First-principles data

r2SCAN+rVV10 predicts that Cu₈Mg₁₆PdIn₇Se₃₂ (No. 1) has an E_form of -0.9 eV/atom.

r2SCAN gives the (130) surface of Ti2MoGe6 (C222) a workfunction of 4.1 eV.

r2SCAN predicts that TaV₃C(212) surface (No. 62) has a workfunction of 4.4 eV.

r2SCAN gives PtBiSb (No. 198) a shear modulus G of 47 GPa and an E-modulus of 123 GPa.

r2SCAN+rVV10, averaged at 300 K predicts that wurtzite-stannite Cu₂HgSiS₄ has a mean hole effective mass m_h* of 1.11 m_0.

r2SCAN gives Ti₃S(112) surface (No. 63) a workfunction of 3.8 eV.

the study of doping limits (r2SCAN, against HSE06's band edges) predicts that strontium gallium tantalate (No. 87) has an upper limit of the Fermi level under n-type doping, measured down from the CBM of 1.50 eV and a p-type doping limit relative to the valence band maximum of 1.57 eV.

a hydrogen-like model (on r2SCAN+rVV10's band mass) gives an interstitial Cu atom (Cuᵢ) in SrCaMgP₂ (No. 36) (remark: a hydrogen-like estimate) a donor ionization energy ΔE_D from the conduction band edge of 0.02 eV and a distance of the deepest charge transition level from the closer band edge of 0.02 eV.

r2SCAN predicts that ordered In₀.₅Ga₀.₅N (No. 26) has a magnetic moment of 0.0 μB/atom.

r2SCAN+rVV10 predicts that Y2Si2O7 (P21/m) has a volumetric mass density of 4.11 g/cm^3, a decomposition energy (negative if stable) of 8 meV/atom and a cohesive energy E_c of 7.03 eV/atom. In experiments on Y2Si2O7 (keiviite, monoclinic, thortveitite group, C2/m), the density is 4.05 g/cm³.

r2SCAN predicts that the (11-20) surface of MgZn4Se5 (P3m1) (remark: on (11−20), next to Se and Zn) has a H₂ dissociation barrier relative to the adsorbed molecule at the r2SCAN level of 1.46 eV, an energy barrier for dissociating gaseous H₂ on the surface (r²SCAN) of 1.334 eV, a final-state energy for H₂ dissociation onto adjacent sites (r2SCAN) of 1.32 eV and a TS energy for H₂ bond scission calculated with the r2SCAN meta-GGA of 1.33 eV.

r2SCAN predicts that Zr35Ti36NiAl36 (R-3m) (remark: the magnetic order is undecided) has a maximum magnetic moment on an individual atom of 0.74 μB, a net magnetization of 0.01 T and a modulus of the electron spin polarization P(E_F) of 3 %.

r2SCAN predicts that the (80-1) surface of Ag4Al7 (C2/m) has a specific surface energy of 0.8 J/m².

r2SCAN predicts that the (0001) surface of Hf2AlC MAX phase (P63/mmc) has a specific surface energy of 2.1 J/m².

G0W0 with the Wannier-Mott model (from r2SCAN) gives BaInAlTe₄ (No. 23) (remark: estimated for the indirect exciton, with the direct one at 2.47 eV, and with the binding by the Wannier-Mott model) a calculated optical bandgap at the G0W0/BSE level of 2.26 eV.

r2SCAN+rVV10 gives Li2O (Fm-3m) a magnetic moment of 0.0 μB/atom.